| formula | space group | functional | result |
|---|---|---|---|
| La3ScMg2 | Cmmm | r²SCAN | mean Bader charge on lanthanum atoms 0.51 e; mean Bader charge on scandium atoms -0.45 e; mean Bader charge on magnesium atoms -0.54 e |
| AuK₂Cs₃Sb₂ | R3̄m, no. 166 | r²SCAN+rVV10 | heat of formation -0.64 eV per atom |
| C18H32CuN2O8P2 | P-1 | r²SCAN+rVV10 | cell volume per atom 8.7 Å³/atom |
| Ni₁₂Hf₃Sc | P4/mmm, no. 123 | r²SCAN | R(450 nm) 58 %; R(550 nm) 64 %; R(633 nm) 63 %; R(650 nm) 63 % |
| TaBi₂LiS₆ | R3, no. 146 | r²SCAN | mean Bader charge on lithium atoms 0.90 e; mean Bader charge on bismuth atoms 1.43 e; mean Bader charge on tantalum atoms 2.23 e; mean Bader charge on sulfur atoms -1.00 e |
| KRbSiS₃ | C2/m, no. 12 | HSE06 | calculated energy band gap 3.84 eV |
| MnCuNa₂Cl₆ | P1, no. 1 | r²SCAN+U | magnetic moment on the copper atom -0.59 μB; magnetic moment on the manganese atom 4.42 μB |
| TaFr₂OCl₅ | I4mm, no. 107 | HSE06 | calculated energy band gap 4.06 eV |
| Cr₂MgAg₂O₈ | Amm2, no. 38 | r²SCAN with spin–orbit coupling | Eg (r2SCAN+SOC) 1.36 eV |
| Ba6Zn5Ga | Cmmm | r²SCAN | heat of formation -0.20 eV per atom |
| FeCoLa₂Sr₂O₈ | Pm, no. 6 | r²SCAN+U | VB1–VB2 splitting in the spin channel of the VBM 0.68 eV |
| Ag₄MgCa₂Ba | R3̄m, no. 166 | r²SCAN | real permittivity ε′ at 633 nm -12; imaginary relative permittivity (2nk) at 633 nm 15 |
| IrCo₃Hf₂ | R3̄m, no. 166 | r²SCAN | minimum Co–Co interatomic distance 2.40 angstrom; minimum Co–Ir interatomic distance 2.60 angstrom; minimum Hf–Co interatomic distance 2.83 angstrom |
| V₂HfLi₃S₆ | C2/m, no. 12 | r²SCAN | unsigned on-site spin magnetic moment (V, w/ SOC) 2.00 μB |
| Rh₄RuCr | C2/m, no. 12 | r²SCAN | PDOS(EF) of chromium 3d orbitals per eV per atom of Cr 0.78; PDOS(EF) of ruthenium 4d orbitals per eV per atom of Ru 0.93; PDOS(EF) of rhodium 4d orbitals per eV per atom of Rh 0.82 |
| Tl3UI7 | P1 | r²SCAN+U | ⟨V_Bader⟩(Tl) 35.2 Å^3; ⟨V_Bader⟩(U) 22.6 Å^3; ⟨V_Bader⟩(I) 49.5 Å^3 |